First-principles data

1. PbSiP2 (space group R3m), at 4 GPa: rVV10 change in cell volume -9.703 %